Simulation summary

Ga_Ti at the 90° head-to-tail (101) DW in tetragonal PbTiO₃ (net defect charge -1, site x = 0.5, y = 0.5, z = 0.5 in the nonpolar parent's cell, 89 Å² of domain boundary per defect) was studied in r2SCAN+rVV10 (remark: not checked against measurements; a lower bound), where its DW migration barrier, defect-free, same wall area equals 0.043 eV.

Within r2SCAN+rVV10, 180° domain wall on (010) in ferroelectric orthorhombic Pca2_1 HfO₂ with Y substituted for Hf at the wall (tetragonal pattern conserved, polar layers in registry, ε_biax = -2% perpendicular to the polar axis, q = -1, defect at (0, 0, 0) in fractional coordinates of the non-polar parent cell, 52 Å² of wall per defect, O remains in its cation tetrahedron during motion) (remark: not checked against measurements) is found to have a DW migration barrier, defect-free, same wall area of 0.163 eV.